Cd<sub>2</sub>Zn<sub>4</sub>STe<sub>5</sub> [P1], neutral S-on-Te antisite (site 4 of 5), 24-atom simulation cell / GW (G0W0 from r²SCAN) / calculated widest gap near the Fermi level 1.901 eV / calculated gap between filled and empty levels 1.901 eV
BaIrPtO6 [P312] / B3LYP / calculated widest gap near the Fermi level 1.473 eV / calculated gap between filled and empty levels 1.473 eV / largest spin moment on one atom 1.234 μB